Computed values

| Crystal | Symmetry | Case | Functional | Result |
|---|---|---|---|---|
| rhombohedral AlInSb2 | #160 | +1.5% biaxial strain in the (0001) plane | GGA-PBE | conduction-band effective mass 0.03 m0 |
| rhombohedral RuHgAs2 | #160 | on the lattice of PbRuAs2 | GGA-PBE | D(E) averaged from about 0.2 eV below to about 0.2 eV above EF 0.856 states/eV per atom; average Fermi velocity 3.428 10⁵ m/s |